First-principles data

hydroxylated monoclinic HfO2(-111), with 2.3 terminal OH and 2.3 bridging OH per nm², Cl atom (bonded to W, and to Hf of the surface; one of 3 alike) of intact adsorbed WCl6, coverage 0.76 per nm² by PBEsol ΔSCF on r2SCAN+rVV10 geometries (remark: its lab check passed, but had no case like this; at best metastable, as a reacted form is lower; a bond of the surface opens) → binding energy E$_{b}$ of the chlorine 2p3/2 level with respect to the vacuum level of the surface without adsorbates (calibrated to one measured line) 203.93 eV